First-principles data

Q: What does B3LYP-D4/C-PCM with no outer waters give for aqueous [ReO3Cl(H2O)2] (distorted octahedral, singlet)?
A: The bond length from Re to Cl is 2.447 Å, the shortest bond length from Re to oxo is 1.710 Å, the longest bond length from Re to oxo is 1.722 Å, the shortest bond length from Re to water is 2.287 Å and the longest bond length from Re to water is 2.293 Å.

Task: estimate the B3LYP-D4/C-PCM with no outer waters result for the monoanion [ReO3Cl(OH)(H2O)]⁻ in water solution (distorted octahedral coordination, spin singlet).
Answer: bond length from Re to Cl 2.614 Å, shortest bond length from Re to oxo 1.718 Å, longest bond length from Re to oxo 1.734 Å, bond length from Re to hydroxide 1.973 Å and bond length from Re to water 2.420 Å